Calculations on ordered Ba0.5Ca0.5Au in P4/mmm, #123 with DFT (PBEsol) yield a frequency of the lowest Γ-point optical mode (negative values denote imaginary frequencies) of 58.44 cm-1, a phonon-induced electrical resistivity parallel to the basal plane at 300 K of 21.75 micro-ohm cm, a c-axis electron-phonon resistivity at 300 K of 22.34 micro-ohm cm, an electron-phonon coupling parameter of 0.421 and a mean free path of electrons at 300 K of 6.594 nm.
Calculations on NaTl3Br4 in Cmmm, #65 (+3% [010] uniaxial strain) with DFT (PBEsol) yield a frequency of the lowest Γ-point optical mode (negative values denote imaginary frequencies) of 21.56 cm-1, an average electronic part of the relative permittivity of 4.676 and a direction-averaged n(0) of 2.163.
With DFT (PBEsol), we obtain for LaZrNi2Ge2 in P-3m1, #164 a frequency of the lowest Γ-point optical mode (negative values denote imaginary frequencies) of 53.83 cm-1, a phonon-induced electrical resistivity parallel to the basal plane at 300 K of 51.60 micro-ohm cm, a c-axis electron-phonon resistivity at 300 K of 57.36 micro-ohm cm, an electron-phonon coupling parameter of 0.543 and a mean free path of electrons at 300 K of 3.942 nm.
Calculations on TiWSi in Pnma, #62 with r2SCAN meta-GGA yield a frequency of the lowest Γ-point optical mode (negative values denote imaginary frequencies) of 111.6 cm-1.